Computed values

crystal & case & functional & remark & base-10 logarithm of the equilibrium fractional coverage of the intact adsorbate at 250 °C, without reactions \\
\hline
methylated amorphous SiO2 as a model for SiOCH, with 2.8 Si–CH3 nm⁻² and 1.4 OH nm⁻² & TiI4 adsorbed, 1.45 nm² cell, gas at 10 Pa & transition-state theory on optB88-vdW//r2SCAN+rVV10 & not checked against measurements; one patch of a glass that a learned potential made; the slab may have a lower form & -6.8 \\